Calculated properties

With transition-state theory on r²SCAN+rVV10, we obtain for the etch step (*O)(*Si)(*SiH)SiF + HF(g) → (*O)(*Si)SiF2 + *SiH2 (HF breaking the Si-Si dimer bond; O inserted in one of its back bonds) on mono-H-terminated Si(100)-(2×1) (one H bonded to each dimer atom) (1.18 nm² surface cell) (remark: this method missed its lab check on barriers) a log10 of the rate of passing over the activation barrier in s⁻¹ per available site, gas reactant at 1 Torr, 25 °C of -14.6, a log10 of the rate of passing over the activation barrier in s⁻¹ per available site, gas reactant at 1 Torr, 250 °C of -7.0, a log10 of the rate of passing over the activation barrier in s⁻¹ per available site, gas reactant at 1 Torr, 600 °C of -2.8, a log10 k (k in s⁻¹) at 25 °C, starting from the adsorbed state of -10.9, a log10 k (k in s⁻¹) at 250 °C, starting from the adsorbed state of -1.0 and a log10 k (k in s⁻¹) at 600 °C, starting from the adsorbed state of 4.3. With transition-state theory on RPBE//r²SCAN+rVV10, we obtain for the etch step (*O)2SiF2 + PF3(g) → (*O)SiF3 + *OPF2 (PF3 breaking the Si-O back bond) on α-quartz SiO2(0001) with 9.7 geminal silanols per nm² (1.44 nm² cell) (remark: r2SCAN+rVV10 missed its lab check on barriers) a log₁₀[r(1 Torr, 25 °C)/s⁻¹] for reaction from the gas phase (r per free site) of -66.6, a log₁₀[r(1 Torr, 250 °C)/s⁻¹] for reaction from the gas phase (r per free site) of -37.8 and a log₁₀[r(1 Torr, 600 °C)/s⁻¹] for reaction from the gas phase (r per free site) of -22.3.